DFT results

Formula & Space group & System & Functional & Remark & Result & observed \\
\hline
La$_{2}$Ni$_{4}$Zn$_{3}$Ge$_{3}$ (lanthanum nickel zinc germanide) & #191 & - & PBEsol & - & density of states N(E) averaged over approximately E$_{F}$ ± 0.4 eV 0.543 states/eV per atom & - \\
PtPdTe$_{2}$Se$_{2}$ & #6 & neutral antisite Pt on the Se sublattice (Pt$_{\mathrm{Se}}$) (next to 1 Pd and 2 Pt), 24-atom cell & LDA & - & density of states N(E) averaged over approximately E$_{F}$ ± 0.4 eV 0.373 states/eV per atom & - \\
IrPtPd$_{2}$Si$_{4}$ (iridium platinum palladium silicide) & #6 & neutral Ir-site vacancy (V$_{\mathrm{Ir}}$), 32-atom cell & r2SCAN & - & density of states N(E) averaged over approximately E$_{F}$ ± 0.4 eV 0.208 states/eV per atom & - \\
Hf$_{2}$TiN$_{3}$ (hafnium titanium nitride) & #164 & neutral Hf-site vacancy (V$_{\mathrm{Hf}}$) (site 1 of 2), 48-atom cell & PBE & - & density of states N(E) averaged over approximately E$_{F}$ ± 0.4 eV 0.323 states/eV per atom & - \\
Hf$_{2}$CSi & #44 & Si-site Sn (Sn$_{\mathrm{Si}}$), 12.5% Sn & PBEsol & - & density of states N(E) averaged over approximately E$_{F}$ ± 0.4 eV 0.618 states/eV per atom & - \\
ordered WGe$_{0.75}$Si$_{1.25}$ & #38 & neutral W-site vacancy (V$_{\mathrm{W}}$) (next to 6 Ge and 4 Si), 24-atom cell & rev-vdW-DF2 & - & density of states N(E) averaged over approximately E$_{F}$ ± 0.4 eV 0.256 states/eV per atom & - \\
MoSeTe & Pmn21 & As substituting for Te (site 1 of 2), 12.5% As & LDA & - & density of states N(E) averaged over approximately E$_{F}$ ± 0.4 eV 0.328 states/eV per atom & - \\
spinel MnFe$_{2}$O$_{4}$ & - & - & LDA (VWN) & not the ground state & density of states N(E) averaged over approximately E$_{F}$ ± 0.4 eV 1.143 states/eV per atom; spin polarisation in the vicinity of the Fermi level -4.68 %; largest atomic spin magnetic moment 3.386 Bohr magnetons & ordered moment = 4.6 μB (spinel, powder, for Mn, 4.2 K, mean over tetrahedral A site, about 81% Mn, rest Fe, neutron diffraction) \\
intermetallic Co$_{3}$Ru & #221 & - & AM05 & - & density of states N(E) averaged over approximately E$_{F}$ ± 0.4 eV 1.722 states/eV per atom; spin polarisation in the vicinity of the Fermi level 1.93 %; largest atomic spin magnetic moment 0.881 Bohr magnetons & - \\
Ti$_{3}$CN$_{2}$ & #71 & - & PBEsol & - & density of states N(E) averaged over approximately E$_{F}$ ± 0.4 eV 0.344 states/eV per atom; polarization-averaged intraband plasma energy 6.378 eV; (ρλ)_avg over directions 7.944 10⁻¹⁶ Ω m²; enthalpy of mixing ΔH$_{mix}$ from the Fm$\bar{3}$m end members TiN and TiC -29.19 meV atom⁻¹ & - \\
Hf$_{2}$Zr$_{3}$VN$_{6}$ (hafnium zirconium vanadium nitride) & #5 & neutral Zr-site vacancy (v$_{\mathrm{Zr}}$) (site 1 of 3), 36-atom cell & PBEsol & - & density of states N(E) averaged over approximately E$_{F}$ ± 0.4 eV 0.318 states/eV per atom; spin polarisation in the vicinity of the Fermi level -0.24 %; total magnetic moment per cell 2.706 Bohr magnetons; largest atomic spin magnetic moment 1.081 Bohr magnetons & - \\
hP12-WB$_{2}$ & - & B-site P (P$_{\mathrm{B}}$) (site 1 of 3), 1 in 32 & PBE & - & density of states N(E) averaged over approximately E$_{F}$ ± 0.4 eV 0.280 states/eV per atom & - \\
β-Mn-type Mo$_{3}$Al$_{2}$C & - & neutral Al-site vacancy (V$_{\mathrm{Al}}$), 24-atom cell & PBEsol & - & density of states N(E) averaged over approximately E$_{F}$ ± 0.4 eV 0.566 states/eV per atom & - \\
ordered Na$_{0.5}$Li$_{0.5}$Ga$_{4}$ & #12 & - & r2SCAN & - & density of states N(E) averaged over approximately E$_{F}$ ± 0.4 eV 0.194 states/eV per atom & - \\
intermetallic ScNi$_{2}$ & #227 & Sc-site Ti (Ti$_{\mathrm{Sc}}$), 1 in 8 & optB88-vdW & - & density of states N(E) averaged over approximately E$_{F}$ ± 0.4 eV 0.896 states/eV per atom & - \\
intermetallic GaAl$_{2}$ & #164 & Ga-site Ge (Ge$_{\mathrm{Ga}}$), 1 in 9 & rev-vdW-DF2 & doubtful & density of states N(E) averaged over approximately E$_{F}$ ± 0.4 eV 0.302 states/eV per atom & - \\